Simulation summary

Nb2MoWS6Se2 (P1)
functional: SevenNet-0 (machine-learned potential)
remark: doubtful: it includes the strain energy of another functional's geometry
energy of formation: -0.89 eV/atom

Sc-Ir-In compound Sc4Ir2In (R-3m)
functional: HSE06 hybrid DFT
density of states within about 0.4 eV of the Fermi level: 0.393 states/eV per atom

Ti-Mn-Al compound TiMnAl2 (P4/mmm), (110)-oriented surface, 5.9 Å film
functional: PBEsol+DMFT
largest lasting moment of a d shell in the paramagnet: 3.374 μB
largest instantaneous moment of a d shell: 3.539 μB

TiMo5Al2 (P-4m2)
functional: MACE-MPA-0 (machine-learned potential)
shear modulus (Hill average): 104.6 GPa
Young's modulus (Hill average): 272.5 GPa
elastic constant C11: 451.2 GPa
elastic constant C12: 121.5 GPa
elastic constant C13: 136.2 GPa
elastic constant C33: 388.8 GPa

HfPt6Ag (P4/mmm), neutral Pt vacancy (next to 4 Ag and 8 Pt), 32-atom cell
functional: r2SCAN+SOC
density of states within about 0.4 eV of the Fermi level: 0.765 states/eV per atom

Ag2PbBr4 (silver lead bromide) (C2/m), (010)-oriented surface, 11.2 Å film
functional: DFT-LDA
ionization energy: 6.09 eV

Mn2IrGa (P4/mmm)
functional: DFT (PBEsol)
remark: not the ground state; doubtful: the average over energy may be far from the value at the Fermi level itself, and can even change the other way
density of states within about 0.4 eV of the Fermi level: 0.873 states/eV per atom
spin polarisation near the Fermi level: 6.90 %

YGa3Al2 (P-3m1), (11-20) surface, 6.8 Å film
functional: HSE06 hybrid DFT
calculated band gap: 0.00 eV

Rh2CoAl (P3m1)
functional: HSE06 hybrid DFT
density of states within about 0.2 eV of the Fermi level: 0.371 states/eV per atom
spin polarisation near the Fermi level: 24.89 %
largest spin moment on one atom: 1.777 μB

Nb-Rh compound NbRh5, (100) film, about 8 Å thick, with Hf for the outermost Nb
functional: DFT (PBEsol)
work function: 4.70 eV

Zr-Ru compound Zr5Ru (P4/mmm), neutral missing Zr atom (site 2 of 3), 24-atom cell
functional: HSE06 hybrid DFT
density of states within about 0.4 eV of the Fermi level: 0.865 states/eV per atom

Mn-Ir-Pt-Ga compound Mn3Ir2Pt10Ga (P4mm), middle pair
functional: r2SCAN+rVV10
density of states within about 0.4 eV of the Fermi level: 0.716 states/eV per atom
spin polarisation near the Fermi level: 24.89 %
net spin moment of the cell: 12.55 μB
largest spin moment on one atom: 4.128 μB

Fe-Pd-Ni compound Fe4Pd4Ni (I4/mmm)
functional: EAM (force field)
elastic constant C44: 81.71 GPa
Poisson's ratio (Hill average): 0.365
longitudinal speed of sound in a polycrystal: 4.867 km/s
transverse speed of sound in a polycrystal: 2.244 km/s
elastic Debye temperature: 319.3 K

La2Ir4CuP3 (lanthanum iridium copper phosphide) (P-4m2), As-for-P substitution (5-fold site), 1 in 9
functional: r2SCAN+SOC
remark: doubtful: it includes the strain energy of another functional's geometry
substitution energy: 0.57 eV

ScOsGe (P-62m)
functional: HSE06 hybrid DFT
density of states within about 0.4 eV of the Fermi level: 0.146 states/eV per atom

Ag2HgSiSSe3 (Cm), Te-for-S substitution, 1 in 4
functional: MACE-MPA-0 (machine-learned potential)
substitution energy: 0.50 eV

CdZn5S5Se (Cm)
functional: r2SCAN meta-GGA
lattice constant a: 6.738 Å
lattice constant b: 3.890 Å
lattice constant c: 19.36 Å

Ta-Nb-W-Mo compound TaNb2W4Mo (Pmmm), neutral W-on-Mo antisite defect, 32-atom cell
functional: r2SCAN meta-GGA
mean outward shift of the defect site's first shell of neighbours: 0.004 Å
largest shift of a host atom: 0.008 Å

MgY3Sc3Se8 (R-3m), neutral Se vacancy (5-fold site), 30-atom cell, from the pure elements
functional: DFT (PBEsol)
defect formation energy: 4.06 eV

Ta-Mo compound Ta3Mo4, (001) film, about 11 Å thick ({100} on the underlying cubic axes), with Nb for the outermost Mo
functional: DFT (PBEsol)
work function: 4.06 eV

Cd5STe4 (I-4m2), neutral missing Cd atom (site 2 of 3), 30-atom cell, from the pure elements
functional: HSE06 hybrid DFT
remark: doubtful: it includes the strain energy of another functional's geometry
defect formation energy: 3.63 eV

Zr-Ti-Mo-Cu compound ZrTiMoCu (F-43m), Mg-for-Ti substitution, 1 in 8
functional: DFT (PBEsol)
density of states within about 0.4 eV of the Fermi level: 0.728 states/eV per atom

Fe-Pt compound FePt3 (P4/mmm), Ni-for-Fe substitution, 1 in 8
functional: DFT (PBEsol)
remark: doubtful
density of states within about 0.4 eV of the Fermi level: 1.012 states/eV per atom
spin polarisation near the Fermi level: -7.34 %
net spin moment of the cell: 5.587 μB
largest spin moment on one atom: 3.288 μB

Hf-Au-Zn compound HfAuZn4 (P6/mmm)
functional: PET-MAD-S 1.6 (machine-learned potential)
volume: 15.6 Å³/atom

Ti3SiN2 (P6_3/mmc)
functional: DFT (PBEsol)
density of states within about 0.4 eV of the Fermi level: 0.388 states/eV per atom

Fe-Co compound Fe2Co3 (R-3m), (10-11)-oriented surface, 4.2 Å film
functional: DFT (PBEsol)
remark: not the ground state
mean distance to the nearest neighbour: 2.345 Å
distance between the film's outermost nuclei: 3.491 Å
shortest distance between two atoms: 2.327 Å

MgGa2SnN4 (Pmm2)
functional: r2SCAN meta-GGA
remark: doubtful
hole mass (harmonic mean over directions): 1.227 m_e

Pd5AgP (palladium silver phosphide) (P4/mmm), In-for-Ag substitution, 1 in 4
functional: HSE06 hybrid DFT
density of states within about 0.4 eV of the Fermi level: 0.312 states/eV per atom

Mg-Pt-Ga compound Mg4Pt2Ga3, (100) film, about 14 Å thick (on the ordered crystal's own axes)
functional: HSE06 hybrid DFT
work function: 3.06 eV

Hf2ZrNb2S10 (hafnium zirconium niobium sulfide) (P3m1), neutral missing S atom (site 9 of 10), 45-atom cell
functional: r2SCAN+D3(BJ)
density of states within about 0.4 eV of the Fermi level: 0.285 states/eV per atom

scheelite-type BaMoO4 (I4_1/a), W-for-Mo substitution, 1 in 4
functional: vdW-DF3-opt1
calculated widest gap near the Fermi level: 4.051 eV
calculated gap between filled and empty levels: 4.051 eV
measured: undoped BaMoO4 (scheelite, I41/a): optical gap 4.3 eV (powder, solid-state synthesis at 900 C, crystallite size 154 nm, UV-Vis absorption)

Ti-Au-In compound Ti5AuIn4 (P4/mmm), neutral H in an interstitial position, 40-atom cell
functional: optPBE-vdW
density of states within about 0.4 eV of the Fermi level: 0.898 states/eV per atom